Computed values

lanthanum iridium gallium arsenide La2Ir4GaAs3 (space group P-4m2), neutral Ir-on-La antisite (Ir_La), 30-atom simulation cell, with respect to the elemental phases
functional: HSE06 hybrid DFT
remark: doubtful: it includes the strain energy of another functional's geometry
E_form: 5.55 eV

In3GaAs4 (space group P3m1), neutral In vacancy (site 2 of 3), 32-atom cell, from the pure elements
functional: PBEsol+D3
remark: doubtful: it includes the strain energy of another functional's geometry
E_form: 3.21 eV